DFT results

Q: What does LAK on r2SCAN geometries give for an O atom (bonded to 1 Ga and 2 Zn at 1.76 to 1.97 Å) in low-density a-InGaZnO4 model with ρ = 4.75 g·cm⁻³ (defect-free, quenched sample 5) (remark: such values missed their lab check; a learned potential made the glass; the sign means little, as η is near 1)?
A: The C_Q (e²qQ/h) of ¹⁷O is 4.39 MHz.

Q: What does harmonic transition-state theory on r2SCAN+rVV10//rev-vdW-DF2 give for the reaction Ru(tmm)(CO)2* → Ru(tmm)(CO)* + CO* on Ru(10-11) (tmm: trimethylenemethane) (remark: the same calculation in rev-vdW-DF2 missed its lab check on barriers)?
A: The log₁₀ of the forward rate constant kf (s⁻¹) at 200 °C is 9.0, the log₁₀ of the forward rate constant kf (s⁻¹) at 300 °C is 9.9, the log₁₀ of the forward rate constant kf (s⁻¹) at 400 °C is 10.5 and the log10 of the reverse rate constant in s⁻¹ at 300 °C, per site at unit coverages is 5.8.

Q: What does optB88-vdW//rev-vdW-DF2 give for Si(CH3)(OCH(CH2N(CH3)2)(CH3)) adsorbed on Cu(111) (remark: the same calculation in rev-vdW-DF2 missed its lab check)?
A: The formation energy with gas-phase CH4, SiH4, H2O, NH3 and H2 molecules as reference is 2.81 eV.

Q: What does PBEsol (partly with r2SCAN force constants) + T-matrix and Boltzmann transport give for substitutional vanadium in diamond cubic elemental silicon (Fd-3m, cubic) (charge -1, 2 unpaired electrons, no free-carrier scattering) (remark: the same calculation in r2SCAN missed its lab check on dopants that give free carriers; leaves out scattering by the defect's spin or reorientation; from a small supercell, whose images affect the defect strongly)?
A: The defect concentration nd that lowers κL by 10% at 300 K is 4.7e+18 cm⁻³ and the defect concentration nd that lowers κL by 50% at 300 K is 1.1e+20 cm⁻³.

Task: estimate the PBEsol result for Zr substituting for Al at the Σ3 (111)[1-10] symmetric tilt grain boundary in CsCl-type NiAl (one solute atom per 0.57 nm²) (remark: not checked against measurements).
Answer: E_seg at the most stable segregation site, relative to a substitutional site in bulk NiAl (negative if bound) -0.93 eV

Q: What does PBEsol + non-self-consistent spin-orbit coupling on rescaled r2SCAN geometries give for a freestanding (0001) thin film (t = 4.97 nm) of tungsten monocarbide (P-6m2, hexagonal) (35 atomic layers, both faces W-terminated, 300 K, current along [1-100]) (remark: not checked against measurements)?
A: The ballistic conductance normalised to width is 20.4 G₀/nm, the specific ballistic conductance Gb/A is 0.320 ×10¹⁵ S/m², the (G_bal/A)/(G_bal/A)_bulk is 1.07 and the conductivity relative to bulk at the same constant relaxation time is 1.03.

Q: What does scalar-relativistic ωB97M-V give for a neutral B atom interacting with a neutral Ni atom in vacuum (lowest electronic state found, relative to the separate atoms) (remark: not checked against measurements)?
A: The interatomic potential at 0.8 Å is 47.01 eV, the interatomic potential at 0.9 Å is 25.66 eV, the interatomic potential at 1 Å is 13.73 eV, the interatomic potential at 1.1 Å is 6.729 eV, the interatomic potential at 1.2 Å is 2.493 eV and the interatomic potential at 1.3 Å is -0.063 eV.

Task: estimate the HSE06 ΔSCF result for an O atom (bonded to 2 Si at 1.60 to 1.66 Å with an angle of 150°; 3.7 Å from the defect's centre; 0.9 Å into the amorphous SiO2 from the interface) at a Si dangling bond (backed by three Si, a centre of the Pb family) (charge -1; 0.3 Å into the Si from the interface) in a stack of (111)Si/SiO2 structure (remark: atoms' shifts narrowly missed their lab check; one small model of the interface).
Answer: EB − ⟨EB⟩ for O 1s (average taken inside the amorphous SiO2 without the defect) -1.34 eV

Q: What does a collision-limit estimate on PBE0-D3(BJ) give for the gas-phase reaction Mg(hmds)2 → Mg(hmds) + hmds (hmds: bis(trimethylsilyl)amido) (remark: not checked against measurements)?
A: The log10 of an upper bound on the high-pressure rate constant in s⁻¹ at 200 °C is -24.7, the log10 of an upper bound on the high-pressure rate constant in s⁻¹ at 300 °C is -16.9 and the log10 of an upper bound on the high-pressure rate constant in s⁻¹ at 400 °C is -11.4.

Q: What does optB88-vdW//rev-vdW-DF2 give for NH3* dissociation to NH2* + H* at the (110) surface of molybdenum (remark: not checked against measurements)?
A: The reaction energy at infinite separation of the adsorbed species is -0.82 eV.

Q: What does r2SCAN give for the 12 O atoms (those within 4 Å of the defect) at interstitial H (charge -1; as H on metal; nearest metals In at 1.8 Å, In at 1.9 Å, Ga at 3.1 Å, In at 3.2 Å and In at 3.4 Å) in amorphous oxide of In and Ga in the atomic ratio 3:1 (remark: not checked against measurements; a learned potential made the glass; usually not the lowest form at this charge; includes a lasting rearrangement of the glass; without the cell's charged background, about 0.2 eV higher per unit of positive charge)?
A: The average initial-state O 1s core-level binding energy shift relative to the same atoms in the defect-free structure is -0.14 eV.

Q: What does ωB97M-V/SMD//B3LYP-D4 give for the third intermediate in the aqueous cleavage of the Ga-O bond of Ga(OH)2(H2O)-OSi(OH)3 (a cluster model of a silicate of Ga) by HF2⁻ (3 further explicit waters, etchant at 1 mol/L, a path on which the metal first binds the new group; at this point: with the bond whole and a new group other than water on the metal)?
A: The Wiberg index of the scissile Ga–O bond to the leaving group is 0.28, the charge of the central Ga in Knizia's intrinsic atomic orbital scheme is 1.38 e and the partial charge on the leaving oxygen from intrinsic atomic orbital analysis is -0.87 e.

Task: estimate the RPBE result for Br2 on unpassivated, bare Co(0001) (coverage 1.19 per nm², reacted: split into 2 × Br (on Co), 1 Br-Br bond opened).
Answer: shortest Br-Co bond length between adsorbate and surface 2.51 Å

Task: estimate the r2SCAN+rVV10 result for the reaction N-H* + ZrCp(NMe2)3 → N-Zr(C5H5)(NMe2)2* + HNMe2 (first ligand exchange) on β-Si3N4(0001) substrate with reactive-site densities of 6.0 NH2/nm² and 6.0 NH/nm² (1.50 nm² cell) (remark: this method missed its lab check on barriers).
Answer: energy barrier measured from the adsorbed state 1.08 eV, energy of the transition state above the separated reactants 0.15 eV and energy barrier of the reverse surface reaction, from adsorbed products 0.28 eV

Task: estimate the scalar-relativistic r2SCAN result for an isolated pair of neutral He and Ba atoms (lowest electronic state found, spin-unrestricted).
Answer: 2M_S at R = 3 Å 0.00, 2M_S at R = 3.25 Å 0.00, 2M_S at R = 3.5 Å 0.00 and 2M_S at R = 4 Å 0.00

Q: What does LAK on r2SCAN geometries give for a Zn atom (bonded to 4 O; 3.36 Å from the defect) at an O vacancy holding one H (charge +1; as H on metal; the missing O was bonded to 3 Ga; nearest metals Ga at 1.8 Å, Ga at 2.0 Å, Ga at 2.3 Å, Ga at 3.3 Å and Zn at 3.4 Å) in amorphous Ga-Zn oxide (Ga:Zn = 2:1) (remark: such values missed their lab check; a learned potential made the glass)?
A: The C_Q(⁶⁷Zn) is -14.3 MHz.

Q: What does transition-state theory with Eckart tunneling on PBE0-D3(BJ)//ωB97X-D3(BJ) give for the gas-phase ligand exchange WH2Cp2 + Al(CH3)2Cl → WHCp2Cl + AlH(CH3)2 (remark: not checked against measurements)?
A: The log10 rate constant (cm3 molecule-1 s-1, 100 °C, high-P limit) is -29.7, the log10 rate constant (cm3 molecule-1 s-1, 200 °C, high-P limit) is -26.8, the log10 rate constant (cm3 molecule-1 s-1, 300 °C, high-P limit) is -24.8 and the log10 rate constant (cm3 molecule-1 s-1, 400 °C, high-P limit) is -23.4.

Q: What does HSE06 give for ZrO2 in the tetragonal P42/nmc structure with La replacing 6.25% of the cations and H replacing 3.12% of the anions (stress-free, one quasi-random Zr30La2O62H2 cell) (remark: the same calculation in r2SCAN+rVV10 missed its lab check)?
A: The mean static k value at fixed strain is 58.0, the smallest principal component of the clamped static dielectric tensor is 20.9, the median principal value of the static relative permittivity tensor, constant strain is 67.8 and the maximum principal value of the clamped static dielectric tensor (constant strain) is 85.3.

Q: What does B3LYP-D4/C-PCM give for the aqueous cleavage of the Si-N bond of Si(NH2)2(OH)-NHSiH3 (a cluster model of silicon nitride) by HO2⁻ (keeping its O-O bond) (3 further explicit waters, etchant at 1 mol/L, associative path) (remark: this method missed its lab check; ωB97M-V's Si-N barriers are far below those from measured etch rates)?
A: The Gibbs energy change at 25 °C on going from the structure at the foot of the ωB97M-V barrier to the one at its top is 43.9 kJ mol⁻¹.

Task: estimate the HSE06 on r2SCAN geometries result for B substituting for Ge at the Lomer dislocation in germanium (Fd-3m, cubic) (Burgers vector 1/2⟨110⟩, line along ⟨110⟩, glide plane (001), core structure: 5/7 ring, one defect per 16.1 Å of line) (remark: the same calculation in r2SCAN missed its lab check in Si; an electronic state is unsure; the crystal between the cell's cores is strongly sheared).
Answer: defect–dislocation binding energy at EF = EV + 0.05 eV, positive for attraction 0.76 eV and defect–dislocation binding energy at EF = EV + 0.14 eV, positive for attraction 0.76 eV

Q: What does r2SCAN give for a single Cl atom inserted into amorphous MoN (in one cell, at the most stable site, with nearby atoms Mo 2.45, Mo 2.46, Mo 2.52, Mo 2.63, N 2.67, N 2.67 Å away, without zero-point energy) (remark: not checked against measurements; a most stable site has a host atom moved to another place, and a lower one may have been missed; a learned potential made the glass)?
A: The ΔE_sol per atom from Cl2(g) at the lowest-energy site is -0.39 eV.

Q: What does r2SCAN+rVV10 give for the reaction Si-O + HBr → Si-Br + H-O of one molecule with one Si-O bond in phosphosilicate glass (PSG) with P:Si = 1:8 (Si32P4O74 model) (at one 1.61 Å bond picked as typical, with the attacked Si bonded to 4 O, and the leaving O to 2 Si at an angle of 162° to the bond, at the transition state) (remark: the glass is a bond-switching model; the attacked bond doesn't fully break)?
A: The partial charge of the attacked silicon from Bader analysis is 3.16 e, the leaving O Bader charge is -1.50 e, the Bader charge of the bromine from the molecule is -0.68 e and the transferred-H Bader charge is 0.67 e.

Q: What does B2GP-PLYP-D3(BJ)//ωB97X-D3(BJ) give for the gas-phase ion-pair formation e⁻ + Zr(NEtMe)3 → Zr(NEtMe)2⁺ (rearranged) + NEtMe⁻ + e⁻ (remark: not checked against measurements)?
A: The thermochemical reaction threshold ΔE(0 K) is 8.33 eV.

Q: What does PBEsol + transition-state theory with r2SCAN vibrations give for Zr–vacancy pair on the Al sublattice in Al3Zr4 (P6/mmm, hexagonal) (remark: the same calculation in r2SCAN missed its lab check on diffusion in compounds)?
A: The lg D of the defect itself, ⊥ c, 300 °C, D in cm² s⁻¹ is -19.2.

Q: What does r2SCAN+rVV10 give for single Sb atom on S-deficient freestanding monolayer 1T-PtS2, one S atom removed from the top surface (where it lands from below)?
A: The Bader charge on the Sb atom is 0.94 e, the Hirshfeld magnetic moment of Sb is 0.44 Bohr magnetons, the total magnetic moment is 1 Bohr magnetons, the shortest Sb–S interatomic distance is 2.41 Å and the shortest Sb–Pt interatomic distance is 2.64 Å.

Task: estimate the ωB97M-V//PBE0-D3(BJ) result for the gas-phase reaction SbBr → Sb + Br.
Answer: bond strength as the dissociation enthalpy at T = 298 K 249.4 kJ mol⁻¹, Gibbs free energy of reaction at 298 K and 1 bar 222 kJ mol⁻¹, Gibbs free energy of reaction at 500 K and 1 bar 203 kJ mol⁻¹ and Gibbs free energy of reaction at 700 K and 1 bar 184 kJ mol⁻¹

Task: estimate the harmonic transition-state theory on optB88-vdW//rev-vdW-DF2 result for the splitting of W(CH2)(CH3)5* into W(CH3)5* and CH2* on the tetragonal WSi2(112) surface with silicon as the outermost layer (remark: the same calculation in rev-vdW-DF2 missed its lab check on barriers; the surface itself rearranges; the barrier may be far too high, as the path may not begin at the reactant's lowest pose; no saddle, as the path falls straight to the products).
Answer: log₁₀ of the forward rate constant kf (s⁻¹) at 200 °C 6.3, log₁₀ of the forward rate constant kf (s⁻¹) at 300 °C 7.1, log₁₀ of the forward rate constant kf (s⁻¹) at 400 °C 7.6 and log10 of the reverse rate constant in s⁻¹ at 300 °C, per site at unit coverages 6.5

Task: estimate the r2SCAN+rVV10 result for H2 adsorbed on amorphous SiO2 with 4.1 OH per nm², carrying the product of O-H* + Ru(PhEt)(Et-chd) → O-Ru(PhEt)(Et-chd·H)* (1.45 nm² cell) (remark: one patch of a glass that a learned potential made; the precursor's own reaction is doubtful; the slab has a lower form).
Answer: μ_cell(after adsorption) − μ_cell(before adsorption), positive for the positive end outward -0.01 e Å, zero-point correction to the adsorption energy, ΔE_ZPE 0.06 eV and adsorption entropy ΔS_ads at 250 °C and 1 bar, harmonic approximation -78 J/(mol K)

Q: What does scalar-relativistic MP2 give for a neutral Nb atom interacting with a neutral I atom in vacuum (lowest electronic state found, head-on collision, by centre-of-mass energy) (remark: not checked against measurements)?
A: The distance of closest approach at 1 eV is 2.015 Å, the distance of closest approach at 3 eV is 1.936 Å, the distance of closest approach at 10 eV is 1.767 Å, the distance of closest approach at 30 eV is 1.545 Å, the distance of closest approach at 100 eV is 1.247 Å and the distance of closest approach at 300 eV is 0.969 Å.

Task: estimate the RPBE + transition-state theory with r2SCAN vibrations result for interstitial Rh in RhAl (Pm-3m) (remark: the same calculation in r2SCAN missed its lab check on diffusion in compounds).
Answer: log₁₀ of the defect's own diffusivity (cm²/s, not multiplied by defect concentration) at 300 °C -6.3

Task: estimate the binary-encounter-Bethe (BEB) theory on Hartree-Fock orbitals with an ωB97M-V threshold result for gaseous ReMe4 (name: tetramethylrhenium) (remark: not checked against measurements; Hartree-Fock's electronic state may differ from DFT's).
Answer: maximum total electron-impact ionization cross section 18.2 Å² and incident electron energy at maximum ionization cross section 71 eV

Q: What does RPBE//r2SCAN+rVV10 give for the reaction OH(surface) + 1/2 F2(g) → F(surface) + 1/2 O2(g) + 1/2 H2(g) on hydroxylated anatase TiO2(001) with a terminal OH coverage of 4.7 per nm², in which 1.6 OH per nm² have been replaced by F (1.28 nm² cell) (remark: not checked against measurements; a rebuilt layer, which a real surface needn't reach)?
A: The average reaction energy from zero to this coverage is -0.90 eV.